DFT results

ZnPdSrGe₂(100) surface (I4̄m2, no. 119), 4.3 Å thick film by r2SCAN -> surface energy 0.95 J/m2